Calculated properties

## ScTi4Ni4CuSn5 (R3m), temperature: 300, mass of: Sn, mass: 72.6
Boltzmann equation in r²SCAN, with Sn's mass set to 72.6 results
directionally averaged κ$_{L}$ at 300 K from the r2SCAN phonon BTE with one element's mass altered: 12.19 W/(m K)
largest principal value of the r2SCAN BTE lattice thermal conductivity tensor at 300 K with the mass of one element artificially altered: 12.91 W/(m K)
lattice thermal conductivity along the least conductive direction at 300 K (BTE, r2SCAN, one element's atomic mass modified): 10.76 W/(m K)
lattice thermal conductivity anisotropy κ$_{max}$/κ$_{min}$ at 300 K with one element's mass changed (BTE, r2SCAN): 1.20
κ$_{lat}$ (avg., isotopically pure, 300 K, r2SCAN-BTE, mass of one element modified): 12.71 W/(m K)
mean phonon Γ/ω at 300 K (r2SCAN BTE, atomic mass of one species altered): 0.53 %

## CuAu-I In$_{0.5}$Al$_{0.5}$As, temperature: 300, mass of: In, mass: 27.0
Boltzmann equation in r²SCAN+rVV10, with In's mass set to 27 results
directionally averaged κ$_{L}$ at 300 K from the r2SCAN phonon BTE with one element's mass altered: 46.48 W/(m K)
largest principal value of the r2SCAN BTE lattice thermal conductivity tensor at 300 K with the mass of one element artificially altered: 48.24 W/(m K)
lattice thermal conductivity along the least conductive direction at 300 K (BTE, r2SCAN, one element's atomic mass modified): 42.96 W/(m K)
lattice thermal conductivity anisotropy κ$_{max}$/κ$_{min}$ at 300 K with one element's mass changed (BTE, r2SCAN): 1.12
κ$_{lat}$ (avg., isotopically pure, 300 K, r2SCAN-BTE, mass of one element modified): 46.50 W/(m K)
mean phonon Γ/ω at 300 K (r2SCAN BTE, atomic mass of one species altered): 0.34 %

## Zn4GeTe5 (P3m1), temperature: 300, mass of: Zn, mass: 9.0
Boltzmann equation in r²SCAN+rVV10, with Zn's mass set to 9 results
directionally averaged κ$_{L}$ at 300 K from the r2SCAN phonon BTE with one element's mass altered: 4.71 W/(m K)
largest principal value of the r2SCAN BTE lattice thermal conductivity tensor at 300 K with the mass of one element artificially altered: 5.85 W/(m K)
lattice thermal conductivity along the least conductive direction at 300 K (BTE, r2SCAN, one element's atomic mass modified): 2.43 W/(m K)
lattice thermal conductivity anisotropy κ$_{max}$/κ$_{min}$ at 300 K with one element's mass changed (BTE, r2SCAN): 2.41
κ$_{lat}$ (avg., isotopically pure, 300 K, r2SCAN-BTE, mass of one element modified): 4.90 W/(m K)
mean phonon Γ/ω at 300 K (r2SCAN BTE, atomic mass of one species altered): 1.60 %

## vaterite LuBO3 (C2/c), temperature: 300, mass of: O, mass: 4.0
Boltzmann equation in r²SCAN, with O's mass set to 4 results
directionally averaged κ$_{L}$ at 300 K from the r2SCAN phonon BTE with one element's mass altered: 7.42 W/(m K)
largest principal value of the r2SCAN BTE lattice thermal conductivity tensor at 300 K with the mass of one element artificially altered: 9.11 W/(m K)
lattice thermal conductivity along the least conductive direction at 300 K (BTE, r2SCAN, one element's atomic mass modified): 6.26 W/(m K)
lattice thermal conductivity anisotropy κ$_{max}$/κ$_{min}$ at 300 K with one element's mass changed (BTE, r2SCAN): 1.46
κ$_{lat}$ (avg., isotopically pure, 300 K, r2SCAN-BTE, mass of one element modified): 7.44 W/(m K)
mean phonon Γ/ω at 300 K (r2SCAN BTE, atomic mass of one species altered): 2.11 %

## InAlP2 (P-4m2), temperature: 300, mass of: In, mass: 27.0
Boltzmann equation in r²SCAN+rVV10, with In's mass set to 27 results
directionally averaged κ$_{L}$ at 300 K from the r2SCAN phonon BTE with one element's mass altered: 65.85 W/(m K)
largest principal value of the r2SCAN BTE lattice thermal conductivity tensor at 300 K with the mass of one element artificially altered: 68.42 W/(m K)
lattice thermal conductivity along the least conductive direction at 300 K (BTE, r2SCAN, one element's atomic mass modified): 60.70 W/(m K)
lattice thermal conductivity anisotropy κ$_{max}$/κ$_{min}$ at 300 K with one element's mass changed (BTE, r2SCAN): 1.13
κ$_{lat}$ (avg., isotopically pure, 300 K, r2SCAN-BTE, mass of one element modified): 65.90 W/(m K)
mean phonon Γ/ω at 300 K (r2SCAN BTE, atomic mass of one species altered): 0.40 %

## LiTaSe$_{2}$ (#160), temperature: 300, mass of: Li, mass: 1.0
Boltzmann equation in r²SCAN+rVV10, with Li's mass set to 1 results
directionally averaged κ$_{L}$ at 300 K from the r2SCAN phonon BTE with one element's mass altered: 13.19 W/(m K)
largest principal value of the r2SCAN BTE lattice thermal conductivity tensor at 300 K with the mass of one element artificially altered: 17.46 W/(m K)
lattice thermal conductivity along the least conductive direction at 300 K (BTE, r2SCAN, one element's atomic mass modified): 4.64 W/(m K)
lattice thermal conductivity anisotropy κ$_{max}$/κ$_{min}$ at 300 K with one element's mass changed (BTE, r2SCAN): 3.76
κ$_{lat}$ (avg., isotopically pure, 300 K, r2SCAN-BTE, mass of one element modified): 13.89 W/(m K)
mean phonon Γ/ω at 300 K (r2SCAN BTE, atomic mass of one species altered): 1.89 %

## W2MoS6 (P3m1), temperature: 300, mass of: W, mass: 96.0
Boltzmann equation in r²SCAN+rVV10, with W's mass set to 96 results
directionally averaged κ$_{L}$ at 300 K from the r2SCAN phonon BTE with one element's mass altered: 81.26 W/(m K)
largest principal value of the r2SCAN BTE lattice thermal conductivity tensor at 300 K with the mass of one element artificially altered: 120.91 W/(m K)
lattice thermal conductivity along the least conductive direction at 300 K (BTE, r2SCAN, one element's atomic mass modified): 1.97 W/(m K)
lattice thermal conductivity anisotropy κ$_{max}$/κ$_{min}$ at 300 K with one element's mass changed (BTE, r2SCAN): 61.38
κ$_{lat}$ (avg., isotopically pure, 300 K, r2SCAN-BTE, mass of one element modified): 88.90 W/(m K)
mean phonon Γ/ω at 300 K (r2SCAN BTE, atomic mass of one species altered): 0.18 %

## sulvanite-type Cu$_{3}$TaTe$_{4}$, temperature: 300, mass of: Cu, mass: 16.0
Boltzmann equation in r²SCAN, with Cu's mass set to 16 results
directionally averaged κ$_{L}$ at 300 K from the r2SCAN phonon BTE with one element's mass altered: 9.00 W/(m K)
largest principal value of the r2SCAN BTE lattice thermal conductivity tensor at 300 K with the mass of one element artificially altered: 9.00 W/(m K)
lattice thermal conductivity along the least conductive direction at 300 K (BTE, r2SCAN, one element's atomic mass modified): 9.00 W/(m K)
lattice thermal conductivity anisotropy κ$_{max}$/κ$_{min}$ at 300 K with one element's mass changed (BTE, r2SCAN): 1.00
κ$_{lat}$ (avg., isotopically pure, 300 K, r2SCAN-BTE, mass of one element modified): 9.39 W/(m K)
mean phonon Γ/ω at 300 K (r2SCAN BTE, atomic mass of one species altered): 0.92 %

## layered LiNbO$_{2}$, temperature: 300, mass of: Nb, mass: 58.9
Boltzmann equation in r²SCAN, with Nb's mass set to 58.9 results
directionally averaged κ$_{L}$ at 300 K from the r2SCAN phonon BTE with one element's mass altered: 18.07 W/(m K)
largest principal value of the r2SCAN BTE lattice thermal conductivity tensor at 300 K with the mass of one element artificially altered: 24.19 W/(m K)
lattice thermal conductivity along the least conductive direction at 300 K (BTE, r2SCAN, one element's atomic mass modified): 5.83 W/(m K)
lattice thermal conductivity anisotropy κ$_{max}$/κ$_{min}$ at 300 K with one element's mass changed (BTE, r2SCAN): 4.15
κ$_{lat}$ (avg., isotopically pure, 300 K, r2SCAN-BTE, mass of one element modified): 18.54 W/(m K)
mean phonon Γ/ω at 300 K (r2SCAN BTE, atomic mass of one species altered): 1.60 %

## ZnGa$_{2}$GeN$_{4}$ (#31), temperature: 300, mass of: Ga, mass: 27.0
Boltzmann equation in r²SCAN, with Ga's mass set to 27 results
directionally averaged κ$_{L}$ at 300 K from the r2SCAN phonon BTE with one element's mass altered: 70.60 W/(m K)
largest principal value of the r2SCAN BTE lattice thermal conductivity tensor at 300 K with the mass of one element artificially altered: 75.79 W/(m K)
lattice thermal conductivity along the least conductive direction at 300 K (BTE, r2SCAN, one element's atomic mass modified): 63.25 W/(m K)
lattice thermal conductivity anisotropy κ$_{max}$/κ$_{min}$ at 300 K with one element's mass changed (BTE, r2SCAN): 1.20
κ$_{lat}$ (avg., isotopically pure, 300 K, r2SCAN-BTE, mass of one element modified): 75.74 W/(m K)
mean phonon Γ/ω at 300 K (r2SCAN BTE, atomic mass of one species altered): 0.50 %

## Cs2ZnAlAs2Br (I-4m2), temperature: 300, mass of: Br, mass: 127.0
Boltzmann equation in r²SCAN, with Br's mass set to 127 results
directionally averaged κ$_{L}$ at 300 K from the r2SCAN phonon BTE with one element's mass altered: 1.53 W/(m K)
largest principal value of the r2SCAN BTE lattice thermal conductivity tensor at 300 K with the mass of one element artificially altered: 1.99 W/(m K)
lattice thermal conductivity along the least conductive direction at 300 K (BTE, r2SCAN, one element's atomic mass modified): 0.62 W/(m K)
lattice thermal conductivity anisotropy κ$_{max}$/κ$_{min}$ at 300 K with one element's mass changed (BTE, r2SCAN): 3.21
κ$_{lat}$ (avg., isotopically pure, 300 K, r2SCAN-BTE, mass of one element modified): 1.54 W/(m K)
mean phonon Γ/ω at 300 K (r2SCAN BTE, atomic mass of one species altered): 2.10 %

## B6TeO12 (Pnnm), temperature: 300, mass of: B, mass: 27.0
Boltzmann equation in r²SCAN, with B's mass set to 27 results
directionally averaged κ$_{L}$ at 300 K from the r2SCAN phonon BTE with one element's mass altered: 30.07 W/(m K)
largest principal value of the r2SCAN BTE lattice thermal conductivity tensor at 300 K with the mass of one element artificially altered: 35.47 W/(m K)
lattice thermal conductivity along the least conductive direction at 300 K (BTE, r2SCAN, one element's atomic mass modified): 26.61 W/(m K)
lattice thermal conductivity anisotropy κ$_{max}$/κ$_{min}$ at 300 K with one element's mass changed (BTE, r2SCAN): 1.33
κ$_{lat}$ (avg., isotopically pure, 300 K, r2SCAN-BTE, mass of one element modified): 31.35 W/(m K)
mean phonon Γ/ω at 300 K (r2SCAN BTE, atomic mass of one species altered): 0.74 %

## CuZnAlWN$_{4}$ (#82), temperature: 300, mass of: Cu, mass: 20.0
Boltzmann equation in r²SCAN, with Cu's mass set to 20 results
directionally averaged κ$_{L}$ at 300 K from the r2SCAN phonon BTE with one element's mass altered: 21.30 W/(m K)
largest principal value of the r2SCAN BTE lattice thermal conductivity tensor at 300 K with the mass of one element artificially altered: 27.26 W/(m K)
lattice thermal conductivity along the least conductive direction at 300 K (BTE, r2SCAN, one element's atomic mass modified): 18.32 W/(m K)
lattice thermal conductivity anisotropy κ$_{max}$/κ$_{min}$ at 300 K with one element's mass changed (BTE, r2SCAN): 1.49
κ$_{lat}$ (avg., isotopically pure, 300 K, r2SCAN-BTE, mass of one element modified): 21.66 W/(m K)
mean phonon Γ/ω at 300 K (r2SCAN BTE, atomic mass of one species altered): 2.57 %

## LiAl2PS2 (I-4m2), temperature: 300, mass of: Li, mass: 24.3
Boltzmann equation in r²SCAN, with Li's mass set to 24.3 results
directionally averaged κ$_{L}$ at 300 K from the r2SCAN phonon BTE with one element's mass altered: 20.39 W/(m K)
largest principal value of the r2SCAN BTE lattice thermal conductivity tensor at 300 K with the mass of one element artificially altered: 25.32 W/(m K)
lattice thermal conductivity along the least conductive direction at 300 K (BTE, r2SCAN, one element's atomic mass modified): 10.53 W/(m K)
lattice thermal conductivity anisotropy κ$_{max}$/κ$_{min}$ at 300 K with one element's mass changed (BTE, r2SCAN): 2.41
κ$_{lat}$ (avg., isotopically pure, 300 K, r2SCAN-BTE, mass of one element modified): 20.98 W/(m K)
mean phonon Γ/ω at 300 K (r2SCAN BTE, atomic mass of one species altered): 0.79 %

## Tm$_{2}$CdO$_{2}$Cl$_{4}$ (#164), temperature: 300, mass of: Cd, mass: 65.4
Boltzmann equation in r²SCAN+D4, with Cd's mass set to 65.4 results
directionally averaged κ$_{L}$ at 300 K from the r2SCAN phonon BTE with one element's mass altered: 7.25 W/(m K)
largest principal value of the r2SCAN BTE lattice thermal conductivity tensor at 300 K with the mass of one element artificially altered: 10.68 W/(m K)
lattice thermal conductivity along the least conductive direction at 300 K (BTE, r2SCAN, one element's atomic mass modified): 0.40 W/(m K)
lattice thermal conductivity anisotropy κ$_{max}$/κ$_{min}$ at 300 K with one element's mass changed (BTE, r2SCAN): 26.86
κ$_{lat}$ (avg., isotopically pure, 300 K, r2SCAN-BTE, mass of one element modified): 7.31 W/(m K)
mean phonon Γ/ω at 300 K (r2SCAN BTE, atomic mass of one species altered): 2.00 %

## changchengite (BiIrS), temperature: 300, mass of: S, mass: 79.0
Boltzmann equation in r²SCAN+rVV10, with S's mass set to 79 results
directionally averaged κ$_{L}$ at 300 K from the r2SCAN phonon BTE with one element's mass altered: 11.24 W/(m K)
largest principal value of the r2SCAN BTE lattice thermal conductivity tensor at 300 K with the mass of one element artificially altered: 11.24 W/(m K)
lattice thermal conductivity along the least conductive direction at 300 K (BTE, r2SCAN, one element's atomic mass modified): 11.24 W/(m K)
lattice thermal conductivity anisotropy κ$_{max}$/κ$_{min}$ at 300 K with one element's mass changed (BTE, r2SCAN): 1.00
κ$_{lat}$ (avg., isotopically pure, 300 K, r2SCAN-BTE, mass of one element modified): 11.28 W/(m K)
mean phonon Γ/ω at 300 K (r2SCAN BTE, atomic mass of one species altered): 0.40 %

## 2H-WS$_{2}$, temperature: 300, mass of: S, mass: 67.0
Boltzmann equation in r²SCAN+rVV10, with S's mass set to 67 results
directionally averaged κ$_{L}$ at 300 K from the r2SCAN phonon BTE with one element's mass altered: 58.02 W/(m K)
largest principal value of the r2SCAN BTE lattice thermal conductivity tensor at 300 K with the mass of one element artificially altered: 85.47 W/(m K)
lattice thermal conductivity along the least conductive direction at 300 K (BTE, r2SCAN, one element's atomic mass modified): 3.12 W/(m K)
lattice thermal conductivity anisotropy κ$_{max}$/κ$_{min}$ at 300 K with one element's mass changed (BTE, r2SCAN): 27.40
κ$_{lat}$ (avg., isotopically pure, 300 K, r2SCAN-BTE, mass of one element modified): 60.42 W/(m K)
mean phonon Γ/ω at 300 K (r2SCAN BTE, atomic mass of one species altered): 0.19 %

## kyanite (Al2SiO5) (P-1), temperature: 300, mass of: O, mass: 4.0
Boltzmann equation in r²SCAN, with O's mass set to 4 results
directionally averaged κ$_{L}$ at 300 K from the r2SCAN phonon BTE with one element's mass altered: 42.09 W/(m K)
largest principal value of the r2SCAN BTE lattice thermal conductivity tensor at 300 K with the mass of one element artificially altered: 48.66 W/(m K)
lattice thermal conductivity along the least conductive direction at 300 K (BTE, r2SCAN, one element's atomic mass modified): 37.99 W/(m K)
lattice thermal conductivity anisotropy κ$_{max}$/κ$_{min}$ at 300 K with one element's mass changed (BTE, r2SCAN): 1.28
κ$_{lat}$ (avg., isotopically pure, 300 K, r2SCAN-BTE, mass of one element modified): 42.25 W/(m K)
mean phonon Γ/ω at 300 K (r2SCAN BTE, atomic mass of one species altered): 0.76 %

## PtS (#131), temperature: 300, mass of: S, mass: 79.0
Boltzmann equation in r²SCAN, with S's mass set to 79 results
directionally averaged κ$_{L}$ at 300 K from the r2SCAN phonon BTE with one element's mass altered: 52.80 W/(m K)
largest principal value of the r2SCAN BTE lattice thermal conductivity tensor at 300 K with the mass of one element artificially altered: 53.77 W/(m K)
lattice thermal conductivity along the least conductive direction at 300 K (BTE, r2SCAN, one element's atomic mass modified): 50.87 W/(m K)
lattice thermal conductivity anisotropy κ$_{max}$/κ$_{min}$ at 300 K with one element's mass changed (BTE, r2SCAN): 1.06
κ$_{lat}$ (avg., isotopically pure, 300 K, r2SCAN-BTE, mass of one element modified): 53.84 W/(m K)
mean phonon Γ/ω at 300 K (r2SCAN BTE, atomic mass of one species altered): 0.28 %

## Fe2Ga3N5 (I-4m2), temperature: 300, mass of: Fe, mass: 140.0
Boltzmann equation in r²SCAN, with Fe's mass set to 140 results
remark: without scattering by spins
directionally averaged κ$_{L}$ at 300 K from the r2SCAN phonon BTE with one element's mass altered: 68.46 W/(m K)
largest principal value of the r2SCAN BTE lattice thermal conductivity tensor at 300 K with the mass of one element artificially altered: 77.83 W/(m K)
lattice thermal conductivity along the least conductive direction at 300 K (BTE, r2SCAN, one element's atomic mass modified): 49.74 W/(m K)
lattice thermal conductivity anisotropy κ$_{max}$/κ$_{min}$ at 300 K with one element's mass changed (BTE, r2SCAN): 1.56
κ$_{lat}$ (avg., isotopically pure, 300 K, r2SCAN-BTE, mass of one element modified): 75.61 W/(m K)
r2SCAN phonon thermal conductivity in the a direction at 300 K from Boltzmann transport theory with one element's mass artificially altered: 77.83 W/(m K)

## LiVS$_{2}$ (#194), temperature: 300, mass of: Li, mass: 23.0
Boltzmann equation in r²SCAN, with Li's mass set to 23 results
remark: without scattering by spins
directionally averaged κ$_{L}$ at 300 K from the r2SCAN phonon BTE with one element's mass altered: 7.00 W/(m K)
largest principal value of the r2SCAN BTE lattice thermal conductivity tensor at 300 K with the mass of one element artificially altered: 8.98 W/(m K)
lattice thermal conductivity along the least conductive direction at 300 K (BTE, r2SCAN, one element's atomic mass modified): 3.04 W/(m K)
lattice thermal conductivity anisotropy κ$_{max}$/κ$_{min}$ at 300 K with one element's mass changed (BTE, r2SCAN): 2.96
κ$_{lat}$ (avg., isotopically pure, 300 K, r2SCAN-BTE, mass of one element modified): 7.18 W/(m K)
r2SCAN phonon thermal conductivity in the a direction at 300 K from Boltzmann transport theory with one element's mass artificially altered: 8.98 W/(m K)

## RuBeSi (#43), temperature: 300, mass of: Be, mass: 24.3
Boltzmann equation in r²SCAN, with Be's mass set to 24.3 results
directionally averaged κ$_{L}$ at 300 K from the r2SCAN phonon BTE with one element's mass altered: 19.22 W/(m K)
largest principal value of the r2SCAN BTE lattice thermal conductivity tensor at 300 K with the mass of one element artificially altered: 21.57 W/(m K)
lattice thermal conductivity along the least conductive direction at 300 K (BTE, r2SCAN, one element's atomic mass modified): 16.98 W/(m K)
lattice thermal conductivity anisotropy κ$_{max}$/κ$_{min}$ at 300 K with one element's mass changed (BTE, r2SCAN): 1.27
κ$_{lat}$ (avg., isotopically pure, 300 K, r2SCAN-BTE, mass of one element modified): 20.21 W/(m K)
mean phonon Γ/ω at 300 K (r2SCAN BTE, atomic mass of one species altered): 0.58 %

## Zn2GeSiN4 (P21), temperature: 300, grain: 20, mass of: Si, mass: 72.6
Boltzmann equation in r²SCAN, with Si's mass set to 72.6 results
directionally averaged κ$_{L}$ at 300 K from the r2SCAN phonon BTE with one element's mass altered: 56.61 W/(m K)
largest principal value of the r2SCAN BTE lattice thermal conductivity tensor at 300 K with the mass of one element artificially altered: 61.66 W/(m K)
lattice thermal conductivity along the least conductive direction at 300 K (BTE, r2SCAN, one element's atomic mass modified): 53.81 W/(m K)
lattice thermal conductivity anisotropy κ$_{max}$/κ$_{min}$ at 300 K with one element's mass changed (BTE, r2SCAN): 1.15
κ$_{lat}$ (avg., isotopically pure, 300 K, r2SCAN-BTE, mass of one element modified): 59.79 W/(m K)
mean phonon Γ/ω at 300 K (r2SCAN BTE, atomic mass of one species altered): 0.75 %

## zincblende BeTe, temperature: 300, mass of: Be, mass: 72.0
Boltzmann equation in r²SCAN, with Be's mass set to 72 results
directionally averaged κ$_{L}$ at 300 K from the r2SCAN phonon BTE with one element's mass altered: 33.09 W/(m K)
largest principal value of the r2SCAN BTE lattice thermal conductivity tensor at 300 K with the mass of one element artificially altered: 33.09 W/(m K)
lattice thermal conductivity along the least conductive direction at 300 K (BTE, r2SCAN, one element's atomic mass modified): 33.09 W/(m K)
lattice thermal conductivity anisotropy κ$_{max}$/κ$_{min}$ at 300 K with one element's mass changed (BTE, r2SCAN): 1.00
κ$_{lat}$ (avg., isotopically pure, 300 K, r2SCAN-BTE, mass of one element modified): 35.06 W/(m K)
mean phonon Γ/ω at 300 K (r2SCAN BTE, atomic mass of one species altered): 0.37 %